Simulation summary

Within r2SCAN meta-GGA, cubic BN (F-43m) with O on 6.25% of the N sites (5.3×10²¹ cm⁻³) (periodic array of neutral dopants, at the undoped r2SCAN lattice, no spin-orbit coupling) (remark: the same calculation in HSE06 missed its lab check; the mass is rough, as the band is strongly mixed) is found to have an optical effective mass of electrons m*_opt of 0.485 mₑ and a Drude plasma frequency of 3.89 eV.